First-principles data

[HSEsol] CsTe4 (P21/c): calculated Eg (direct) = 0.90 eV, calculated band gap with SOC = 0.76 eV, density = 5.37 g/cm^3, ΔE vs. competing phases = -5 meV atom⁻¹
[HSE06, on the structure from r2SCAN] Ba5Nb3O13 (P63/m): ion-clamped dielectric constant = 3.09
[r2SCAN, with independent particles] monoclinic HfTa₃N₆ (P2₁/m, No. 11): film extinction coefficient at 365 nm = 1.30, refractive index n of the film at 365 nm = 3.21
[r2SCAN] trigonal Ag₃In₂(011̄1) slab (P3̄m1, No. 164): E_vac − EF = 4.22 eV